First-principles data

| crystal | functional | remark | activation barrier from the separately adsorbed reactants [eV] |
|---|---|---|---|
| the reaction Ru(C6H6)* + O* → Ru* + cyclo[CH(O)CHCHCHCHCH]* on Ru(10-15) | RPBE//rev-vdW-DF2 | the saddle is only one stage's, and another may be higher; DFT didn't follow the whole path | 2.60 |
| reaction HI* + O* → OH* + I* on Mo(321) | rev-vdW-DF2 | this method missed its lab check | 0.04 |